compound & space group & case & theory & result \\
\hline
Au5Li & P-62m & - & LDA (VWN) & computed electronic band gap 0.00 eV \\
Pd₆Cu₂B & Fm3̄m & +3% biaxial strain in the (001) plane, other dimensions held & MACE-MPA-0 (machine-learned potential) & strain energy 21.94 meV atom⁻¹; mean in-plane stress (negative in compression) 7.658 GPa \\
delafossite YCuO₂ & R3̄m & -1.2% biaxial strain in the (10-10) plane & PBEsol & computed Eg^dir 2.627 eV \\
FeSi₂ & Fm3̄m & - & MS2 & N(E) within ~0.2 eV of EF 0.888 states/eV per atom; average band velocity magnitude at EF 4.144 10⁵ m/s \\
Cd5Hg2Te7 & R3m & +3% biaxial strain in the (0001) plane, other dimensions held & Stillinger-Weber (force field) & strain energy 18.14 meV atom⁻¹; mean in-plane stress (negative in compression) 2.708 GPa \\
Ti₂FeIr₂PdAl₂ & P4̄m2 & - & r2SCAN & incompressibility 202 GPa \\
W₅V₂ & I4/mmm & - & r2SCAN & D_calc 15.92 g/cm³; ⟨dNN⟩ 2.694 Å; length of lattice vector a 3.127 Å; cell length c 21.78 Å; average distance from the W site to its first coordination shell 2.810 Å \\
SiGe₃N₄O₂ & P1 & +4.5% biaxial strain in the (001) plane & evGW@r²SCAN & computed electronic band gap 5.47 eV \\
PtCu₃ & P4/nmm & - & r2SCAN & reflectivity at 589 nm 68.08 %; n(589 nm) 1.804; k at 589 nm 3.840; n(193 nm) 1.244; k at 193 nm 1.651 \\
FeCoNi₂ & Pmm2 & +2.25% shear strain between [001] and [100] & PBEsol & magnetic moment 1.37 μ_B/atom \\
Fe₂YO & Imma & -1.5% uniaxial strain along [010], other dimensions held & r2SCAN & computed electronic band gap 0.00 eV \\
Ba2YNbO6 & Fm-3m & +1% uniaxial strain along [111] & MACE-MPA-0+D3(BJ) (machine-learned potential) & strain energy 0.756 meV atom⁻¹; longitudinal stress in uniaxial tension (+) or compression (−) 1.558 GPa \\